Computed values

β-Si₃N₄, -0.8% biaxial strain in the (0001) plane; MACE-MPA-0 (machine-learned potential); energy difference ΔE with respect to the unstrained lattice: 2.266 meV atom⁻¹; mean in-plane stress (negative in compression): -4.324 GPa